With r2SCAN+rVV10, we obtain for MnIr(110) (P4/mmm) on cadmium sulfide (10-10) (P6<sub>3</sub>mc) (remark: this method failed a lab check: work of separation) a separation work of 1.76 J/m².
Calculations on zirconium ditelluride (0001) (P-3m1)/AlGa<sub>3</sub>N<sub>4</sub>(010) (Cm) [wurtzite (11-20)] with r2SCAN+rVV10 with HSE06 band edges (remark: this method failed a lab check: a barrier's change between two metals on one substrate) yield an n-type Schottky barrier of 2.27 eV and a p-type Schottky barrier of 1.46 eV.
Calculations on scandium monoselenide (100) (Fm-3m) on Bi<sub>2</sub>GeO<sub>5</sub>(110) (Cmc2<sub>1</sub>), lattice match 2 with r2SCAN+rVV10 yield a shortest nearest-neighbour distance across the interface of 1.95 angstrom and an interfacial dipole energy of 0.587 eV.
With r2SCAN+rVV10, we obtain for Ti<sub>3</sub>AlC(100) (Pm-3m) on niobium monoxide (100) (Pm-3m) a separation work of 5.23 J/m², a shortest nearest-neighbour distance across the interface of 2.17 angstrom and a ΔΦ (Ti<sub>3</sub>AlC relative to NbO) of 0.991 eV.
With r²SCAN, we obtain for the (201) surface of Nd2ScSi2 (P4/mbm) a surface energy of 1.25 J/m².
Calculations on molybdenum phosphide (10-11) (P-6m2) on lanthanum aluminate (11-20) (R-3c) with r2SCAN+rVV10 (remark: this method failed a lab check: work of separation) yield a separation work of 1.64 J/m².
Calculations on Pb on Ge(110) with r²SCAN yield an interfacial energy of 0.650 J/m².
With HSE06 + SOC, we obtain for the junction between silicon and Si<sub>0.6875</sub>Ge<sub>0.1875</sub>Sn<sub>0.125</sub> on Si<sub>0.53125</sub>Ge<sub>0.46875</sub>(001) a conduction-band edge of Si<sub>0.6875</sub>Ge<sub>0.1875</sub>Sn<sub>0.125</sub> above that of Si of 0.319 eV, a valence-band edge of Si above that of Si<sub>0.6875</sub>Ge<sub>0.1875</sub>Sn<sub>0.125</sub> of -0.398 eV, a theoretical E<sub>g</sub>(Si) of 0.814 eV and a theoretical E<sub>g</sub>(Si<sub>0.6875</sub>Ge<sub>0.1875</sub>Sn<sub>0.125</sub>) of 0.735 eV.
With r2SCAN+rVV10, we obtain for dicalcium silicate (010) (Pnma) on zinc oxide (11-20) (P6<sub>3</sub>mc), lattice match 2 a separation work of 1.28 J/m², a shortest nearest-neighbour distance across the interface of 1.86 angstrom and an interfacial dipole energy of -0.916 eV.
With r2SCAN+rVV10 with HSE06 band edges, we obtain for GaS on PbFI a conduction-band edge of GaS above that of PbFI of 0.634 eV.
Calculations on cobalt monosilicide (110) (P2<sub>1</sub>3) on arsenic triselenide (010) (P2<sub>1</sub>/c) with r2SCAN+rVV10 yield a shortest nearest-neighbour distance across the interface of 2.28 angstrom and an interfacial dipole energy of -0.207 eV.
With r2SCAN+rVV10 with HSE06 band edges, we obtain for a bilayer with magnesium iodide on top of PtSeS (remark: this method failed a lab check: barrier for holes) a valence-band edge of PtSeS above that of MgI<sub>2</sub> of 0.0776 eV.